DFT results

r2SCAN + T-matrix and Boltzmann transport gives a substitutional Sb impurity at the Al site in 2H-aluminium nitride (charge +2, no free-carrier scattering, 1e20 defects/cm³) (remark: this method missed its lab check on dopants that give free carriers) a mean rate of pure mass-difference scattering of phonons by defects at 2 THz of 2.0 ns⁻¹, a mean rate of pure mass-difference scattering of phonons by defects at 3 THz of 18 ns⁻¹, a mean rate of pure mass-difference scattering of phonons by defects at 4 THz of 170 ns⁻¹, a mean rate of pure mass-difference scattering of phonons by defects at 6 THz of 140 ns⁻¹, a mean rate of pure mass-difference scattering of phonons by defects at 8 THz of 58 ns⁻¹ and a mean rate of pure mass-difference scattering of phonons by defects at 12 THz of 70 ns⁻¹.

PBEsol (partly with r2SCAN force constants) + T-matrix and Boltzmann transport predicts that Ca on In's site in zinc-blende InP (F-43m) (charge -1, no free-carrier scattering, 1e20 defects/cm³) (remark: the same calculation in r2SCAN missed its lab check on dopants that give free carriers) has a mean rate of pure mass-difference scattering of phonons by defects at 0.5 THz of 0.024 ns⁻¹, a mean rate of pure mass-difference scattering of phonons by defects at 1 THz of 0.48 ns⁻¹, a mean rate of pure mass-difference scattering of phonons by defects at 1.5 THz of 3.9 ns⁻¹, a mean rate of pure mass-difference scattering of phonons by defects at 2 THz of 24 ns⁻¹ and a mean rate of pure mass-difference scattering of phonons by defects at 3 THz of 69 ns⁻¹.

r2SCAN + T-matrix and Boltzmann transport predicts that Ni on C's site in 3C-SiC (F-43m) (neutral, 1e20 defects/cm³) (remark: this method missed its lab check) has a mean rate of pure mass-difference scattering of phonons by defects at 2 THz of 0.20 ns⁻¹, a mean rate of pure mass-difference scattering of phonons by defects at 3 THz of 1.2 ns⁻¹, a mean rate of pure mass-difference scattering of phonons by defects at 4 THz of 5.4 ns⁻¹, a mean rate of pure mass-difference scattering of phonons by defects at 6 THz of 75 ns⁻¹, a mean rate of pure mass-difference scattering of phonons by defects at 8 THz of 130 ns⁻¹ and a mean rate of pure mass-difference scattering of phonons by defects at 12 THz of 49 ns⁻¹.

HSE06 (partly with r2SCAN force constants) + T-matrix and Boltzmann transport predicts that a substitutional Y dopant in diamond-cubic germanium (charge -1, Y relaxed off the site, no free-carrier scattering, 1e20 defects/cm³) (remark: the same calculation in r2SCAN missed its lab check on dopants that give free carriers; from a small supercell, whose images affect the defect strongly; rough, as an atom is too loosely held to be harmonic) has a mean rate of pure mass-difference scattering of phonons by defects at 0.5 THz of 0.00053 ns⁻¹, a mean rate of pure mass-difference scattering of phonons by defects at 1 THz of 0.0099 ns⁻¹, a mean rate of pure mass-difference scattering of phonons by defects at 1.5 THz of 0.074 ns⁻¹, a mean rate of pure mass-difference scattering of phonons by defects at 2 THz of 0.68 ns⁻¹, a mean rate of pure mass-difference scattering of phonons by defects at 3 THz of 1.5 ns⁻¹ and a mean rate of pure mass-difference scattering of phonons by defects at 4 THz of 0.70 ns⁻¹.

r2SCAN + T-matrix and Boltzmann transport predicts that N on O's site in MgO (Fm-3m) (charge -1, no free-carrier scattering, 1e20 defects/cm³) (remark: this method missed its lab check on dopants that give free carriers) has a mean rate of pure mass-difference scattering of phonons by defects at 2 THz of 0.00055 ns⁻¹, a mean rate of pure mass-difference scattering of phonons by defects at 3 THz of 0.0026 ns⁻¹, a mean rate of pure mass-difference scattering of phonons by defects at 4 THz of 0.0078 ns⁻¹, a mean rate of pure mass-difference scattering of phonons by defects at 6 THz of 0.033 ns⁻¹, a mean rate of pure mass-difference scattering of phonons by defects at 8 THz of 0.050 ns⁻¹ and a mean rate of pure mass-difference scattering of phonons by defects at 12 THz of 3.4 ns⁻¹.

PBEsol (partly with r2SCAN force constants) + T-matrix and Boltzmann transport predicts that As on In's site in ZnInGaO4 (R3m) (ordered model, charge +2, no free-carrier scattering, 1e20 defects/cm³) (remark: the same calculation in r2SCAN missed its lab check on dopants that give free carriers; the real, disordered material conducts heat much less well) has a mean rate of pure mass-difference scattering of phonons by defects at 0.5 THz of 0.0020 ns⁻¹, a mean rate of pure mass-difference scattering of phonons by defects at 1 THz of 0.031 ns⁻¹, a mean rate of pure mass-difference scattering of phonons by defects at 1.5 THz of 0.17 ns⁻¹, a mean rate of pure mass-difference scattering of phonons by defects at 2 THz of 0.44 ns⁻¹, a mean rate of pure mass-difference scattering of phonons by defects at 3 THz of 8.7 ns⁻¹ and a mean rate of pure mass-difference scattering of phonons by defects at 4 THz of 11 ns⁻¹.

HSE06 (partly with r2SCAN force constants) + T-matrix and Boltzmann transport gives C on Ga's site in beta-Ga2O3 (C2/m) (tetrahedral Ga site, charge +1, C relaxed off the site, no free-carrier scattering, 1e20 defects/cm³) (remark: the same calculation in r2SCAN missed its lab check on dopants that give free carriers; the longest shear waves are probably too slow) a mean rate of pure mass-difference scattering of phonons by defects at 1 THz of 0.050 ns⁻¹.

r2SCAN + T-matrix and Boltzmann transport predicts that Zr on Hf's site in monoclinic HfO2 (P21/c) (neutral, 1e20 defects/cm³) (remark: this method missed its lab check; the host's anharmonic force constants fit less well than usual) has a mean rate of pure mass-difference scattering of phonons by defects at 1.5 THz of 0.27 ns⁻¹, a mean rate of pure mass-difference scattering of phonons by defects at 2 THz of 0.91 ns⁻¹, a mean rate of pure mass-difference scattering of phonons by defects at 3 THz of 6.3 ns⁻¹, a mean rate of pure mass-difference scattering of phonons by defects at 4 THz of 25 ns⁻¹, a mean rate of pure mass-difference scattering of phonons by defects at 6 THz of 38 ns⁻¹ and a mean rate of pure mass-difference scattering of phonons by defects at 8 THz of 50 ns⁻¹.

PBEsol (partly with r2SCAN force constants) + T-matrix and Boltzmann transport predicts that Be on Si's site in zinc-blende GeSi (F-43m) (ordered model, charge -2, no free-carrier scattering, 1e20 defects/cm³) (remark: the same calculation in r2SCAN missed its lab check on dopants that give free carriers; the change in the bonds probably reaches beyond the atoms calculated; the real, disordered material conducts heat much less well) has a mean rate of pure mass-difference scattering of phonons by defects at 0.5 THz of 0.00082 ns⁻¹, a mean rate of pure mass-difference scattering of phonons by defects at 1 THz of 0.014 ns⁻¹, a mean rate of pure mass-difference scattering of phonons by defects at 1.5 THz of 0.077 ns⁻¹, a mean rate of pure mass-difference scattering of phonons by defects at 2 THz of 0.36 ns⁻¹, a mean rate of pure mass-difference scattering of phonons by defects at 3 THz of 4.3 ns⁻¹ and a mean rate of pure mass-difference scattering of phonons by defects at 4 THz of 4.6 ns⁻¹.

r2SCAN + T-matrix and Boltzmann transport gives Ga on In's site in bixbyite In2O3 (Ia-3) (S6-symmetric In site, charge +2, no free-carrier scattering, 1e20 defects/cm³) (remark: this method missed its lab check on dopants that give free carriers; rough, as an atom is too loosely held to be harmonic) a mean rate of pure mass-difference scattering of phonons by defects at 0.5 THz of 0.0024 ns⁻¹, a mean rate of pure mass-difference scattering of phonons by defects at 1 THz of 0.037 ns⁻¹, a mean rate of pure mass-difference scattering of phonons by defects at 1.5 THz of 0.19 ns⁻¹, a mean rate of pure mass-difference scattering of phonons by defects at 2 THz of 0.67 ns⁻¹, a mean rate of pure mass-difference scattering of phonons by defects at 3 THz of 7.4 ns⁻¹ and a mean rate of pure mass-difference scattering of phonons by defects at 4 THz of 16 ns⁻¹.

PBEsol (partly with r2SCAN force constants) + T-matrix and Boltzmann transport predicts that a substitutional C impurity at the As site in cubic indium(III) arsenide (F-43m) (charge -1, no free-carrier scattering, 1e20 defects/cm³) (remark: the same calculation in r2SCAN missed its lab check on dopants that give free carriers; the host's gap nearly or wholly closes in this functional) has a mean rate of pure mass-difference scattering of phonons by defects at 0.5 THz of 0.022 ns⁻¹, a mean rate of pure mass-difference scattering of phonons by defects at 1 THz of 0.50 ns⁻¹, a mean rate of pure mass-difference scattering of phonons by defects at 1.5 THz of 7.2 ns⁻¹ and a mean rate of pure mass-difference scattering of phonons by defects at 2 THz of 9.5 ns⁻¹.

HSE06 (partly with r2SCAN force constants) + T-matrix and Boltzmann transport gives a substitutional As impurity at the Al site in α-aluminium oxide (R-3c) (neutral, 1e20 defects/cm³) (remark: the same calculation in r2SCAN missed its lab check) a mean rate of pure mass-difference scattering of phonons by defects at 2 THz of 0.27 ns⁻¹, a mean rate of pure mass-difference scattering of phonons by defects at 3 THz of 1.9 ns⁻¹, a mean rate of pure mass-difference scattering of phonons by defects at 4 THz of 9.8 ns⁻¹, a mean rate of pure mass-difference scattering of phonons by defects at 6 THz of 160 ns⁻¹, a mean rate of pure mass-difference scattering of phonons by defects at 8 THz of 84 ns⁻¹ and a mean rate of pure mass-difference scattering of phonons by defects at 12 THz of 38 ns⁻¹.

r2SCAN + T-matrix and Boltzmann transport predicts that a substitutional B impurity at the Zn site in zinc blende ZnSe (F-43m) (charge +1, no free-carrier scattering, 1e20 defects/cm³) (remark: this method missed its lab check on dopants that give free carriers) has a mean rate of pure mass-difference scattering of phonons by defects at 0.5 THz of 0.012 ns⁻¹, a mean rate of pure mass-difference scattering of phonons by defects at 1 THz of 0.23 ns⁻¹, a mean rate of pure mass-difference scattering of phonons by defects at 1.5 THz of 1.6 ns⁻¹, a mean rate of pure mass-difference scattering of phonons by defects at 2 THz of 8.9 ns⁻¹ and a mean rate of pure mass-difference scattering of phonons by defects at 3 THz of 47 ns⁻¹.

r2SCAN + T-matrix and Boltzmann transport gives Cl on P's site in zinc-blende AlP (F-43m) (charge +2, no free-carrier scattering, 1e20 defects/cm³) (remark: this method missed its lab check on dopants that give free carriers) a mean rate of pure mass-difference scattering of phonons by defects at 1 THz of 0.00092 ns⁻¹, a mean rate of pure mass-difference scattering of phonons by defects at 1.5 THz of 0.0052 ns⁻¹, a mean rate of pure mass-difference scattering of phonons by defects at 2 THz of 0.019 ns⁻¹, a mean rate of pure mass-difference scattering of phonons by defects at 3 THz of 0.16 ns⁻¹, a mean rate of pure mass-difference scattering of phonons by defects at 4 THz of 0.82 ns⁻¹ and a mean rate of pure mass-difference scattering of phonons by defects at 6 THz of 0.89 ns⁻¹.

r2SCAN + T-matrix and Boltzmann transport gives a substitutional La impurity at the Zn site in zincite (zinc(II) oxide) (charge +1, no free-carrier scattering, 1e20 defects/cm³) (remark: this method missed its lab check on dopants that give free carriers; the longest shear waves are probably too slow) a mean rate of pure mass-difference scattering of phonons by defects at 0.5 THz of 0.016 ns⁻¹ and a mean rate of pure mass-difference scattering of phonons by defects at 1 THz of 0.29 ns⁻¹.

HSE06 (partly with r2SCAN force constants) + T-matrix and Boltzmann transport predicts that a substitutional S dopant in diamond (carbon) (charge +1, 1 unpaired electron, no free-carrier scattering, 1e20 defects/cm³) (remark: the same calculation in r2SCAN missed its lab check on dopants that give free carriers; leaves out scattering by the defect's spin or reorientation; from a small supercell, whose images affect the defect strongly; the force constants are rough) has a mean rate of pure mass-difference scattering of phonons by defects at 4 THz of 0.12 ns⁻¹, a mean rate of pure mass-difference scattering of phonons by defects at 6 THz of 0.75 ns⁻¹, a mean rate of pure mass-difference scattering of phonons by defects at 8 THz of 3.1 ns⁻¹, a mean rate of pure mass-difference scattering of phonons by defects at 12 THz of 42 ns⁻¹, a mean rate of pure mass-difference scattering of phonons by defects at 16 THz of 130 ns⁻¹ and a mean rate of pure mass-difference scattering of phonons by defects at 24 THz of 63 ns⁻¹.

r2SCAN + T-matrix and Boltzmann transport gives a substitutional Cl impurity at the As site in cubic boron monoarsenide (neutral, 2 unpaired electrons, 1e20 defects/cm³) (remark: this method missed its lab check; leaves out scattering by the defect's spin or reorientation) a mean rate of pure mass-difference scattering of phonons by defects at 1.5 THz of 0.060 ns⁻¹, a mean rate of pure mass-difference scattering of phonons by defects at 2 THz of 0.19 ns⁻¹, a mean rate of pure mass-difference scattering of phonons by defects at 3 THz of 1.0 ns⁻¹, a mean rate of pure mass-difference scattering of phonons by defects at 4 THz of 3.9 ns⁻¹, a mean rate of pure mass-difference scattering of phonons by defects at 6 THz of 29 ns⁻¹ and a mean rate of pure mass-difference scattering of phonons by defects at 8 THz of 46 ns⁻¹.

HSE06 (partly with r2SCAN force constants) + T-matrix and Boltzmann transport gives Mn on Ga's site in wurtzite GaN (P63mc) (neutral, 4 unpaired electrons, 1e20 defects/cm³) (remark: the same calculation in r2SCAN missed its lab check; leaves out scattering by the defect's spin or reorientation; from a small supercell, whose images affect the defect strongly) a mean rate of pure mass-difference scattering of phonons by defects at 1 THz of 0.0019 ns⁻¹, a mean rate of pure mass-difference scattering of phonons by defects at 1.5 THz of 0.010 ns⁻¹, a mean rate of pure mass-difference scattering of phonons by defects at 2 THz of 0.033 ns⁻¹, a mean rate of pure mass-difference scattering of phonons by defects at 3 THz of 0.19 ns⁻¹, a mean rate of pure mass-difference scattering of phonons by defects at 4 THz of 0.87 ns⁻¹ and a mean rate of pure mass-difference scattering of phonons by defects at 6 THz of 6.8 ns⁻¹.

HSE06 (partly with r2SCAN force constants) + T-matrix and Boltzmann transport predicts that a substitutional Mg impurity at the B site in cubic boron nitride (charge -1, no free-carrier scattering, 1e20 defects/cm³) (remark: the same calculation in r2SCAN missed its lab check on dopants that give free carriers) has a mean rate of pure mass-difference scattering of phonons by defects at 3 THz of 0.026 ns⁻¹, a mean rate of pure mass-difference scattering of phonons by defects at 4 THz of 0.087 ns⁻¹, a mean rate of pure mass-difference scattering of phonons by defects at 6 THz of 0.53 ns⁻¹, a mean rate of pure mass-difference scattering of phonons by defects at 8 THz of 2.2 ns⁻¹, a mean rate of pure mass-difference scattering of phonons by defects at 12 THz of 29 ns⁻¹ and a mean rate of pure mass-difference scattering of phonons by defects at 16 THz of 69 ns⁻¹.

HSE06 (partly with r2SCAN force constants) + T-matrix and Boltzmann transport gives a substitutional As impurity at the Sb site in cubic aluminium antimonide (neutral, 1e20 defects/cm³) (remark: the same calculation in r2SCAN missed its lab check) a mean rate of pure mass-difference scattering of phonons by defects at 0.5 THz of 0.0091 ns⁻¹, a mean rate of pure mass-difference scattering of phonons by defects at 1 THz of 0.16 ns⁻¹, a mean rate of pure mass-difference scattering of phonons by defects at 1.5 THz of 1.2 ns⁻¹, a mean rate of pure mass-difference scattering of phonons by defects at 2 THz of 6.4 ns⁻¹ and a mean rate of pure mass-difference scattering of phonons by defects at 3 THz of 30 ns⁻¹.

HSE06 (partly with r2SCAN force constants) + T-matrix and Boltzmann transport gives a substitutional Al impurity at the Ge site in rutile germanium oxide (P42/mnm) (charge -1, no free-carrier scattering, 1e20 defects/cm³) (remark: the same calculation in r2SCAN missed its lab check on dopants that give free carriers) a mean rate of pure mass-difference scattering of phonons by defects at 1.5 THz of 0.058 ns⁻¹, a mean rate of pure mass-difference scattering of phonons by defects at 2 THz of 0.18 ns⁻¹, a mean rate of pure mass-difference scattering of phonons by defects at 3 THz of 0.95 ns⁻¹, a mean rate of pure mass-difference scattering of phonons by defects at 4 THz of 3.8 ns⁻¹, a mean rate of pure mass-difference scattering of phonons by defects at 6 THz of 29 ns⁻¹ and a mean rate of pure mass-difference scattering of phonons by defects at 8 THz of 55 ns⁻¹.

PBEsol (partly with r2SCAN force constants) + T-matrix and Boltzmann transport predicts that a substitutional Sb impurity at the B site in zinc blende boron monophosphide (charge +2, no free-carrier scattering, 1e20 defects/cm³) (remark: the same calculation in r2SCAN missed its lab check on dopants that give free carriers; from a small supercell, whose images affect the defect strongly) has a mean rate of pure mass-difference scattering of phonons by defects at 1.5 THz of 0.61 ns⁻¹, a mean rate of pure mass-difference scattering of phonons by defects at 2 THz of 2.4 ns⁻¹, a mean rate of pure mass-difference scattering of phonons by defects at 3 THz of 28 ns⁻¹, a mean rate of pure mass-difference scattering of phonons by defects at 4 THz of 400 ns⁻¹, a mean rate of pure mass-difference scattering of phonons by defects at 6 THz of 94 ns⁻¹ and a mean rate of pure mass-difference scattering of phonons by defects at 8 THz of 70 ns⁻¹.

HSE06 (partly with r2SCAN force constants) + T-matrix and Boltzmann transport predicts that a substitutional Si impurity at the As site in ZB gallium(III) arsenide (charge -1, no free-carrier scattering, 1e20 defects/cm³) (remark: the same calculation in r2SCAN missed its lab check on dopants that give free carriers) has a mean rate of pure mass-difference scattering of phonons by defects at 0.5 THz of 0.0046 ns⁻¹, a mean rate of pure mass-difference scattering of phonons by defects at 1 THz of 0.079 ns⁻¹, a mean rate of pure mass-difference scattering of phonons by defects at 1.5 THz of 0.47 ns⁻¹, a mean rate of pure mass-difference scattering of phonons by defects at 2 THz of 2.6 ns⁻¹, a mean rate of pure mass-difference scattering of phonons by defects at 3 THz of 12 ns⁻¹ and a mean rate of pure mass-difference scattering of phonons by defects at 4 THz of 3.8 ns⁻¹.

r2SCAN + T-matrix and Boltzmann transport gives a substitutional Cr dopant in diamond cubic elemental silicon (neutral, 2 unpaired electrons, 1e20 defects/cm³) (remark: this method missed its lab check; leaves out scattering by the defect's spin or reorientation) a mean rate of pure mass-difference scattering of phonons by defects at 1 THz of 0.020 ns⁻¹, a mean rate of pure mass-difference scattering of phonons by defects at 1.5 THz of 0.11 ns⁻¹, a mean rate of pure mass-difference scattering of phonons by defects at 2 THz of 0.44 ns⁻¹, a mean rate of pure mass-difference scattering of phonons by defects at 3 THz of 5.3 ns⁻¹, a mean rate of pure mass-difference scattering of phonons by defects at 4 THz of 31 ns⁻¹ and a mean rate of pure mass-difference scattering of phonons by defects at 6 THz of 20 ns⁻¹.